Calculated properties

We ran r2SCAN+rVV10 on LaKTeS (R3m, No. 160) and found that its electron DOS effective mass is 1.7 m_0, its CB effective density of states at 300 K is 5.7e+19 per cm³, its E<sub>CB2</sub> − E<sub>CB1</sub> is 0.98 eV, its hole mass is 1.0 m_0, its m*<sub>DOS</sub>,h is 2.0 m_0 and its effective DOS N<sub>v</sub> (T = 300 K) is 7e+19 per cm³.